## Al4AgPt3Ca2 (P-4m2, tetragonal)
r²SCAN results
shear modulus: 22.1 GPa
modulus of elasticity in tension: 61.9 GPa
Poisson's ratio σ: 0.40
density: 7.67 g/cm^3
K: 100 GPa
A^U: 1.3

## Pt5Ba7 (C2/m, monoclinic)
r²SCAN results
shear modulus: 12.6 GPa
modulus of elasticity in tension: 33.3 GPa
Poisson's ratio σ: 0.33
density: 7.55 g/cm^3
K: 31.9 GPa
A^U: 0.80